triclinic EuZnIn12Se7S7 [P1] by r²SCAN+rVV10 → theoretical bandgap energy 0.13 eV